DFT results

When Mn_B in boron nitride in #216 (net spin moment: 2 μB for charge +2, 1 μB for charge +1) is calculated with HISS (remark: this method missed its lab check), the transition level above valence band (+2/+1) is 0.40 eV and the transition level below conduction band (+2/+1) is 6.25 eV.
When Pd_Ga in zinc-blende gallium monophosphide in #216 is calculated with HSE06 (remark: less sure for a partly filled d or f shell; a charge may not be stable), the transition level above valence band (-2/-3) is 2.11 eV and the transition level below conduction band (-2/-3) is 0.15 eV.
We ran DD-r2SCAN on a vanadium dopant on a Ti site in tetragonal strontium titanium oxide in #140 (net spin moment: 0 μB for charge +1, 1 μB for charge 0) (remark: depends on the cell's size; may include a distortion of the host itself) and found that its transition level above valence band (+1/0) is 2.08 eV and its transition level below conduction band (+1/0) is 1.67 eV.
We ran HSE06 on Pt_Ba in tetragonal barium titanium oxide (remark: the perfect host is probably unstable at 0 K; spin-orbit coupling matters here, and is left out; less sure for a partly filled d or f shell; the host's gap is unsure) and found that its transition level above valence band (+5/+1) is 0.86 eV, its transition level below conduction band (+5/+1) is 2.49 eV, its transition level above valence band (+1/0) is 1.31 eV and its transition level below conduction band (+1/0) is 2.04 eV.
We ran DD-r2SCAN on Cl_As in zinc-blende gallium monoarsenide in #216 (net spin moment: 0 μB for charge +2, 1 μB for charge +1) (remark: one charge is never the lowest (negative U)) and found that its transition level above valence band (+2/+1) is 1.22 eV and its transition level below conduction band (+2/+1) is 0.13 eV.
When Nb_Al in aluminium antimonide in #216 is calculated with HSE06 (remark: spin-orbit coupling matters here, and is left out; less sure for a partly filled d or f shell), the transition level above valence band (0/-1) is 1.41 eV and the transition level below conduction band (0/-1) is 0.35 eV.
We ran DD-r2SCAN on the La_Hf–La_Zr center in ordered Hf₀.₅Zr₀.₅O₂ in #7 (ordered alloy, ground-state structure in each charge state) (remark: the pair may not be bound; its two charges lie on unlike sites or axes; not checked against measurements) and found that its transition level above valence band (0/-2) is 1.44 eV, its pressure coefficient of the transition level's height above the valence band (0/-2) is 2 meV/GPa and its pressure coefficient of the transition level's depth below the conduction band (0/-2) is 12 meV/GPa.
When As_O in α-aluminium oxide in #167 (net spin moment: 1 μB for charge +4, 0 μB for charge +3) is calculated with DD-r2SCAN (remark: it has rearranged away from the named sites; an unsure charge correction), the transition level above valence band (+4/+3) is 4.12 eV and the transition level below conduction band (+4/+3) is 6.03 eV.
We ran HSE06 on a vanadium dopant on a Sn site in rutile tin(IV) oxide in #136 (net spin moment: 1 μB for charge 0, 2 μB for charge -1) and found that its transition level above valence band (0/-1) is 2.75 eV and its transition level below conduction band (0/-1) is 0.11 eV.
We ran DD-r2SCAN on Zn_Zr in monoclinic zirconium oxide in #14 (net spin moment: 0 μB for charge 0, 1 μB for charge -1) (remark: one charge is never the lowest (negative U)) and found that its transition level above valence band (0/-1) is 1.93 eV and its transition level below conduction band (0/-1) is 4.08 eV.
We ran DD-RSH-CAM on Sn_S in zinc-blende ZnS and found that its transition level above valence band (0/-1) is 2.81 eV, its transition level below conduction band (0/-1) is 1.28 eV, its transition level above valence band (-1/-2) is 3.57 eV and its transition level below conduction band (-1/-2) is 0.53 eV.
When Zn_Al in rhombohedral lanthanum aluminum oxide (ground-state structure at each charge state q) is calculated with HSE06 (remark: not checked against measurements), the transition level above valence band (0/-1) is 0.46 eV.
We ran r²SCAN on Pd_C in cubic diamond (carbon) (net spin moment: 1 μB for charge +1, 2 μB for charge 0) (remark: the spin is unsure; this method missed its lab check) and found that its transition level above valence band (+1/0) is 1.83 eV and its transition level below conduction band (+1/0) is 2.53 eV.
When Hf on In's site next to interstitial O in bixbyite In2O3 in Ia-3 (in its lowest form at each charge) is calculated with DD-r2SCAN (remark: not checked against measurements), the transition level above valence band (+1/-1) is 2.48 eV, the pressure coefficient of the transition level's height above the valence band (+1/-1) is 0 meV/GPa and the pressure coefficient of the transition level's depth below the conduction band (+1/-1) is 36 meV/GPa.
We ran HSE06 on Mn_Si in 3C-carborundum in #216 (net spin moment: 3 μB for charge 0, 4 μB for charge -1) and found that its transition level above valence band (0/-1) is 1.61 eV and its transition level below conduction band (0/-1) is 0.62 eV.
We ran DD-RSH-CAM + a hydrogenic model with r2SCAN's band mass on Be_Al in ordered Ga₀.₅Al₀.₅Sb in #115 (alloy with ordered site occupancies) (remark: spin-orbit coupling matters here, and is left out; this method missed its lab check) and found that its transition level above valence band (0/-1) is 0.02 eV and its transition level below conduction band (0/-1) is 1.14 eV.